{"compound": "A15 Mo3Ir", "method": "DFT-LDA", "remark": "doubtful: it includes the strain energy of another functional's geometry", "ΔH_f [eV per atom]": -0.09}
{"compound": "Hf2Zn", "space_group": "I4/mmm", "method": "MACE-MPA-0 (machine-learned potential)", "ΔH_f [eV per atom]": -0.18}
{"compound": "WRh2Ni", "space_group": "I4/mmm", "method": "r2SCAN meta-GGA", "ΔH_f [eV per atom]": -0.18}
{"compound": "GeSeS", "space_group": "P21/c", "system": "2/2 superlattice", "method": "MACE-MPA-0+D3(BJ) (machine-learned potential)", "ΔH_f [eV per atom]": -0.33}
{"compound": "Pb2CdSnS4", "space_group": "P2/m", "method": "DFT-LDA", "remark": "doubtful: it includes the strain energy of another functional's geometry", "ΔH_f [eV per atom]": -0.55}
{"compound": "TiSnSe2S2", "space_group": "P2/m", "system": "2 + 2 superlattice", "method": "DFT-LDA", "remark": "doubtful: it includes the strain energy of another functional's geometry", "ΔH_f [eV per atom]": -0.84}
{"compound": "Ca2ZrSiO6", "space_group": "P4/mmm", "system": "1/1 superlattice", "method": "r2SCAN meta-GGA", "ΔH_f [eV per atom]": -3.16}
{"compound": "HfIrNiSi3", "space_group": "R3m", "method": "r2SCAN meta-GGA", "ΔH_f [eV per atom]": -0.63}
{"compound": "AgInS2", "space_group": "R3m", "method": "HSE06 hybrid DFT", "remark": "doubtful: it includes the strain energy of another functional's geometry", "ΔH_f [eV per atom]": -0.43}
{"compound": "K2ScInO4", "space_group": "P-6m2", "system": "2 + 2 superlattice", "method": "DFT-LDA", "remark": "doubtful: it includes the strain energy of another functional's geometry", "ΔH_f [eV per atom]": -2.68}
{"compound": "MnFe", "space_group": "Cmcm", "method": "r2SCAN meta-GGA", "remark": "doubtful: a missing or small moment may come from starting with too little spin, or none", "ΔH_f [eV per atom]": 0.61}
{"compound": "Ca2Rh2SiGeN2", "space_group": "P4mm", "system": "1/1 superlattice", "method": "DFT (PBEsol)", "ΔH_f [eV per atom]": -0.96}
{"compound": "ordered Ta2.5Nb2.5Ru", "space_group": "P2/c", "system": "2/2 superlattice", "method": "DFT (PBEsol)", "ΔH_f [eV per atom]": -0.19}
{"compound": "HfTiWAl2Ga", "space_group": "P2/m", "system": "2/2 superlattice", "method": "DFT (PBEsol)", "ΔH_f [eV per atom]": -0.30}
{"compound": "PbFCl-type lanthanum fluoroselenide", "space_group": "P4/nmm", "method": "DFT (PBEsol)", "ΔH_f [eV per atom]": -3.03}
{"compound": "wolframite-type scandium orthoniobate", "method": "DFT-LDA", "remark": "doubtful: it includes the strain energy of another functional's geometry", "ΔH_f [eV per atom]": -3.62}
{"compound": "TaVNi6", "space_group": "P21/m", "system": "2/2 superlattice", "method": "TM", "remark": "doubtful: it includes the strain energy of another functional's geometry", "ΔH_f [eV per atom]": -0.28}
{"compound": "ZrV2Mn", "space_group": "P4/mmm", "method": "DFT-LDA", "remark": "doubtful: it includes the strain energy of another functional's geometry", "ΔH_f [eV per atom]": 0.02}
{"compound": "NiPtO4", "space_group": "P-3m1", "system": "2/2 superlattice", "method": "r2SCAN+rVV10", "ΔH_f [eV per atom]": -0.66}
{"compound": "NaLiTa2O6", "space_group": "R3", "system": "2/2 superlattice", "method": "SCAN", "ΔH_f [eV per atom]": -2.93}
{"compound": "Rb2InGaAs2H2", "space_group": "P3m1", "system": "1/1 superlattice", "method": "DFT-LDA", "remark": "doubtful: it includes the strain energy of another functional's geometry", "ΔH_f [eV per atom]": -0.38}
{"compound": "ZrPdPtSi2", "space_group": "I-4m2", "method": "DFT (PBEsol)", "ΔH_f [eV per atom]": -0.89}
{"compound": "BeAl2Te4", "space_group": "I-4", "method": "PET-OMat-S+D3(BJ) (machine-learned potential)", "ΔH_f [eV per atom]": -0.36}
{"compound": "RbZnAs", "space_group": "P63/mmc", "method": "DFT (PBEsol)", "ΔH_f [eV per atom]": -0.42}
{"compound": "Mn2CoGa", "space_group": "F-43m", "method": "DFT (PBEsol)", "remark": "doubtful", "ΔH_f [eV per atom]": -0.17}
{"compound": "Ru2Ge", "space_group": "Pnma", "method": "r2SCAN meta-GGA", "ΔH_f [eV per atom]": -0.08}
{"compound": "Ba2CrWNi2As4", "space_group": "C222", "system": "1/1 superlattice", "method": "SevenNet-0 (machine-learned potential)", "ΔH_f [eV per atom]": -0.57}
{"compound": "Cr2Mn3In", "space_group": "P4/mmm", "method": "optB86b-vdW", "ΔH_f [eV per atom]": 0.09}
{"compound": "Zr2CoNiGe2", "space_group": "Pmc21", "system": "1/1 superlattice", "method": "optB88-vdW", "remark": "doubtful: it includes the strain energy of another functional's geometry", "ΔH_f [eV per atom]": -0.74}
{"compound": "ScZrP2", "space_group": "R-3m", "method": "HSE06 hybrid DFT", "remark": "doubtful: it includes the strain energy of another functional's geometry", "ΔH_f [eV per atom]": -1.62}
{"compound": "FeIr3", "space_group": "Pm-3m", "method": "SCAN", "remark": "not the ground state; doubtful: it includes the strain energy of another functional's geometry", "ΔH_f [eV per atom]": 0.06}
{"compound": "Ti4AlGaO2", "space_group": "P-6m2", "system": "1/1 superlattice", "method": "DFT-LDA", "remark": "doubtful: it includes the strain energy of another functional's geometry", "ΔH_f [eV per atom]": -1.73}